Formula; Symmetry; Method; Average volume per atom [A^3/atom]
tetragonal AgAu₂PS₄; I-42m; PBEsol; 21